compound & symmetry & system & theory & atomic volume [Å3/atom] \\
\hline
HfZrO2 & #174 & - & r²SCAN & 12.7 \\
CsXeF2(BF4) & #156 & - & r2SCANh & 30.6 \\
LiNi2FeO4 & #25 & - & r2SCAN+U & 9.0 \\
RbHg3 & P63/mmc & no spin & r²SCAN & 33.1 \\